When low-density amorphous InGaZnO₄ (5.24 g/cm³) with an O vacancy (mean value over the sites) is calculated with DD-PBE0 + transition-state theory with r2SCAN prefactors (remark: a learned potential made the glass; not checked against measurements; in r2SCAN it would probably ionise first at most sites; a larger cell would probably lower r2SCAN's barrier at most sites), the log₁₀ Γ_v (Γ_v in s⁻¹), minimum-barrier vacancy hop, charge 0, T = 100 °C is -7.5, the log₁₀ Γ_v (Γ_v in s⁻¹), minimum-barrier vacancy hop, charge 0, T = 250 °C is -1.4 and the log₁₀ Γ_v (Γ_v in s⁻¹), minimum-barrier vacancy hop, charge 0, T = 400 °C is 2.0.